GaAlBAs2P in P1, P1 order with 56% unlike pairs by B3PW91 (remark: doubtful: it includes the strain energy of another functional's geometry) -> energy relative to the C2 order -0.281 meV/atom
orthorhombic Zn2SnPbAs2Sb2 in Ama2 by DFT-r2SCAN -> energy relative to the C2 order 10.36 meV/atom
monoclinic Cd3ZnTe2Se2 in Cm, P1-ordered, unlike-pair fraction 50% by DFT-r2SCAN (remark: doubtful: it includes the strain energy of another functional's geometry) -> energy relative to the C2 order 2.317 meV/atom
triclinic Be2Ge2PSbAs2 in P1, P1-ordered, unlike-pair fraction 67% by DFT-HSE06 (remark: doubtful: it includes the strain energy of another functional's geometry) -> energy relative to the C2 order 0.002 meV/atom
triclinic Y3LuS4Te2 in P-1, P-1-ordered, unlike-pair fraction 36% by DFT-r2SCAN -> energy relative to the C2 order -0.123 meV/atom
orthorhombic NbWCu2Al4 in C222, ordered variant in P-4m2 by SOGGA (remark: doubtful: it includes the strain energy of another functional's geometry) -> energy relative to the C2 order 6.731 meV/atom
HgZn2Cd2STe4 in P1, P1 order with 67% unlike pairs by DFT-PBEsol -> energy relative to the C2 order -0.685 meV/atom
orthorhombic SrAu2GeS2Se2 in P21212, P21212-ordered, unlike-pair fraction 46% by HSE12s (remark: doubtful: it includes the strain energy of another functional's geometry) -> energy relative to the C2 order -21.42 meV/atom
tetragonal Li2PbSnS2Se2 in P-421m by DFT-HSE06 -> energy relative to the C2 order -8.877 meV/atom
monoclinic Cd2Si2PAs3 in C2, P1-ordered, unlike-pair fraction 67% by PET-OMat-S (machine-learned potential) -> energy relative to the C2 order -0.089 meV/atom
orthorhombic CuAgCdSiSe2Te2 in Aem2 by B1WC (remark: doubtful: it includes the strain energy of another functional's geometry) -> energy relative to the C2 order 5.698 meV/atom
triclinic Ga2Al2PSb3 in P1, P1-ordered, unlike-pair fraction 42% by B3LYP (remark: doubtful: it includes the strain energy of another functional's geometry) -> energy relative to the C2 order 9.492 meV/atom